Within PBEsol, LiFe6Ge4 in R-3m (+0.75% biaxial strain in the (0001) plane) (remark: doubtful: the average over energy may be far from the value at the Fermi level itself, and can even change the other way) is found to have an average DOS within approximately ±0.4 eV of the Fermi level of 0.772 states/eV per atom and an electron spin polarization in an energy window around E_F of -49.34 %.
SrFI in P4/nmm was studied in PBEsol+D3(BJ), where its orientationally averaged electronic relative permittivity ε_r,∞ equals 3.245, its direction-averaged n(0) equals 1.801 and its n_e − n_o equals -0.147.
V2ReRu in Fm-3m was studied in PBEsol (remark: without LO-TO splitting), where its highest-frequency Γ mode without LO–TO splitting equals 247 cm-1.
Cs2S in P63/mmc (using the Rb2S cell parameters) was studied in PBEsol, where its average nearest-neighbor distance equals 3.324 Å and its average distance from the Cs site to its first coordination shell equals 3.568 Å.
CaMnPb2 in I-4m2 (+1% biaxial strain in the (001) plane) was studied in PBE, where its average volume per atom equals 27 Å³ per atom.
Ti4Mo4C5 in Cm (+1% (010) biaxial strain) was studied in PBE, where its average volume per atom equals 12 Å³ per atom.
Within GW (G₀W₀@LDA), NaMgSb in P4/nmm is found to have a computed band gap of 1.6 eV.
Within PBE, ordered PbHf0.5Ti0.5O3 in P4mm (+1.5% (100) biaxial strain, out-of-plane dimension fixed) (remark: doubtful) is found to have an effective mass of electrons of 0.58 m_0.
chalcopyrite AgAlTe2 (+1.6% (001) biaxial strain) was studied in PBE, where its strain along the (001) plane normal equals -2.103 %.
Within HSE06, PbSn4Se5 in I4/mmm (remark: doubtful: the gap is so narrow that the bands may be crossed or inverted) is found to have a computed band gap of 0.1 eV.
ScTaO4 in Cmmm was studied in PBE, where its average volume per atom equals 12 Å³ per atom.
EuCd2PSb in P3m1 was studied in MACE-MPA-0 (machine-learned potential), where its stiffness matrix element C44 equals 20.84 GPa.